formula & case & functional & remark & result \\
\hline
the aqueous cleavage of the Ge-Si bond of GeH2(OH)-SiH3 (a cluster model of SiGe) by water & 3 further explicit waters, in pure water, an alternative to the lowest path found, direct path with no adduct & r2SCAN-D4/SMD//B3LYP-D4 & this method missed its lab check; ωB97M-V's barriers for Ge and SiGe are far above those from measured etch rates & overall free-energy barrier ΔG‡ (25 °C, largest climb from the reactants or any earlier minimum) 163.7 kJ mol⁻¹ \\
Si-Si bond oxidation by H$_2$O$_2$ in water (silicon cluster model Si(OH)$_3$-SiH$_3$) & 1 further explicit water, etchant at 1 mol/L, multistep oxidation & DLPNO-CCSD(T)/CBS//B3LYP-D4 plus ωB97M-V/SMD solvation & this method missed its lab check & overall free-energy barrier ΔG‡ (25 °C, largest climb from the reactants or any earlier minimum) 115.7 kJ mol⁻¹; base-10 logarithm of the per-bond Eyring rate in s⁻¹ at 25 °C and an etchant concentration of 1 mol L⁻¹ -7.5 \\
HF-mediated Si–N bond cleavage in the Si(NH$_2$)$_2$F-NH$_2$ cluster model of SiN_x in water & 3 extra explicit H2O, [etchant] = 1 M, associative pathway & ωB97M-V/C-PCM//B3LYP-D4 & this method missed its lab check; ωB97M-V's Si-N barriers are far below those from measured etch rates & overall free-energy barrier ΔG‡ (25 °C, largest climb from the reactants or any earlier minimum) 30.6 kJ mol⁻¹; base-10 logarithm of the per-bond Eyring rate in s⁻¹ at 25 °C and an etchant concentration of 1 mol L⁻¹ 7.4 \\
aqueous oxidation of the Si-H bond of Si(NH2)3-H (a cluster model of hydrogen-rich nitride or polysilazane) by HO2⁻ & stepwise oxidation mechanism, 3 additional explicit waters, etchant concentration 1 mol/L & ωB97M-V/C-PCM//B3LYP-D4 & this method missed its lab check; probably too high, as this functional overestimates saddles with a long O-O bond & overall free-energy barrier ΔG‡ (25 °C, largest climb from the reactants or any earlier minimum) 67.7 kJ mol⁻¹; base-10 logarithm of the per-bond Eyring rate in s⁻¹ at 25 °C and an etchant concentration of 1 mol L⁻¹ 0.9 \\
Ga–N bond cleavage in Ga(OH)$_2$(H$_2$O)-NH$_2$ (a cluster model of GaN) by HBr in aqueous solution & 3 additional explicit water molecules, 1 M preassociated etchant, incoming ligand binds to the metal first & PBE0-D3(BJ)/SMD//B3LYP-D4 & this method missed its lab check; the metal has fewer neighbors than in many solids, so may react far more easily than its film; the metal may hold too few waters; ωB97M-V's barriers on metals are below measured ones & overall free-energy barrier ΔG‡ (25 °C, largest climb from the reactants or any earlier minimum) 42.5 kJ mol⁻¹; log10 of the pseudo-first-order Eyring rate constant per bond in s⁻¹ at 25 °C and 1 mol/L preassociated etchant 5.4 \\
aqueous cleavage of the B-O bond of B(OH)2-OPO(OH)2 (a cluster model of borophosphosilicate glass) by acid hydrolysis with H3O⁺ & microsolvated by 3 extra waters, 1 mol/L etchant, associative route, not the most favorable path found & PBE0-D3(BJ)/SMD//B3LYP-D4 & this method missed its lab check; probably too high, as the hydronium must stay beside the bond & overall free-energy barrier ΔG‡ (25 °C, largest climb from the reactants or any earlier minimum) 42.1 kJ mol⁻¹ \\
Si-Si bond breaking by a pair of HF molecules in water for silicon modeled as a Si(SiH$_3$)(OH)$_2$-SiH$_3$ cluster & 3 more waters included explicitly, 1 mol dm⁻³ etchant with its components already associated, proceeds associatively, not by the lowest path found & LC-ωPBE-D3(BJ)/SMD//B3LYP-D4 & this method missed its lab check & overall free-energy barrier ΔG‡ (25 °C, largest climb from the reactants or any earlier minimum) 96.8 kJ mol⁻¹ \\
aqueous cleavage of the Si-Si bond of Si(SiH3)(NH2)(OH)-SiH3 (a cluster model of silicon with nitrogen) by OH⁻ & 3 extra explicit H2O, [etchant] = 1 M, associative pathway & r2SCAN-D4/SMD//B3LYP-D4 & this method missed its lab check & overall free-energy barrier ΔG‡ (25 °C, largest climb from the reactants or any earlier minimum) 51.6 kJ mol⁻¹; base-10 logarithm of the per-bond Eyring rate in s⁻¹ at 25 °C and an etchant concentration of 1 mol L⁻¹ 3.7 \\
aqueous oxidation of the Si-P bond of SiH2(OH)-PH2 (a cluster model of phosphorus-doped silicon) by H2O2 & stepwise oxidation mechanism, 3 additional explicit waters, etchant concentration 1 mol/L & ωB97M-V/C-PCM//B3LYP-D4 & this method missed its lab check; leaves out a competing branch in which the oxidant splits & overall free-energy barrier ΔG‡ (25 °C, largest climb from the reactants or any earlier minimum) 102.6 kJ mol⁻¹; base-10 logarithm of the per-bond Eyring rate in s⁻¹ at 25 °C and an etchant concentration of 1 mol L⁻¹ -5.2 \\
Si–O bond cleavage in Si(OSiH$_3$)F$_2$-OSiH$_3$ (a cluster model of SiO$_2$) by HF in aqueous solution & microsolvated by 3 extra waters, 1 mol/L etchant, associative route, not the most favorable path found & ωB97M-V/SMD//B3LYP-D4 & this method missed its lab check & overall free-energy barrier ΔG‡ (25 °C, largest climb from the reactants or any earlier minimum) 52.9 kJ mol⁻¹ \\
aqueous cleavage of the Si-H bond of Si(OSiH3)(SiH3)(OH)-H (a cluster model of silicon with oxygen) by OH⁻ & microsolvated by 3 extra waters, 1 mol/L etchant, associative route, not the most favorable path found & PBE0-D3(BJ)/SMD//B3LYP-D4 & this method missed its lab check & overall free-energy barrier ΔG‡ (25 °C, largest climb from the reactants or any earlier minimum) 44.9 kJ mol⁻¹ \\
HCl-assisted H$_2$O$_2$ oxidation of the Si-Si bond of the Si model cluster Si(SiH$_3$)$_2$(OH)-SiH$_3$ in aqueous solution & 3 further explicit waters, etchant at 1 mol/L, its parts already together, an alternative to the lowest path found, one-step oxidation & r2SCAN-D4/SMD//B3LYP-D4 & this method missed its lab check & overall free-energy barrier ΔG‡ (25 °C, largest climb from the reactants or any earlier minimum) 70.0 kJ mol⁻¹ \\
aqueous cleavage of the Si-O bond of Si(CH(CH3)2)(OH)2-OSiH3 (a cluster model of a low-k film or a silane's monolayer) by HF with H3O⁺ & 3 further explicit waters, etchant at 1 mol/L, its parts already together, a second alternative to the lowest path found, associative path & PBE0-D3(BJ)/SMD//B3LYP-D4 & this method missed its lab check; a structure keeps a stray imaginary mode & overall free-energy barrier ΔG‡ (25 °C, largest climb from the reactants or any earlier minimum) 81.3 kJ mol⁻¹ \\
aqueous cleavage of the Si-O bond of Si((CH2)3NH2)(OH)2-OSiH3 (a cluster model of a low-k film or a silane's monolayer) by HF with H3O⁺ & 3 more waters included explicitly, 1 mol dm⁻³ etchant with its components already associated, proceeds associatively, not by the lowest path found & r2SCAN-D4/SMD//B3LYP-D4 & this method missed its lab check & overall free-energy barrier ΔG‡ (25 °C, largest climb from the reactants or any earlier minimum) 56.1 kJ mol⁻¹ \\
aqueous cleavage of the Si-Si bond of SiH3-SiH3 (a cluster model of silicon) by water (helped by ethylenediamine) & 3 extra explicit H2O, [etchant] = 1 M, associative pathway & LC-ωPBE-D3(BJ)/SMD//B3LYP-D4 & this method missed its lab check & overall free-energy barrier ΔG‡ (25 °C, largest climb from the reactants or any earlier minimum) 76.7 kJ mol⁻¹; base-10 logarithm of the per-bond Eyring rate in s⁻¹ at 25 °C and an etchant concentration of 1 mol L⁻¹ -0.6 \\
the aqueous cleavage of the Si-N bond of Si(OH)3-NH2 (a cluster model of silicon nitride) by OH⁻ & 4 further explicit waters, etchant at 1 mol/L, associative path & r2SCAN-D4/SMD//B3LYP-D4 & this method missed its lab check; ωB97M-V's Si-N barriers are far below those from measured etch rates & overall free-energy barrier ΔG‡ (25 °C, largest climb from the reactants or any earlier minimum) 53.4 kJ mol⁻¹; base-10 logarithm of the per-bond Eyring rate in s⁻¹ at 25 °C and an etchant concentration of 1 mol L⁻¹ 3.4 \\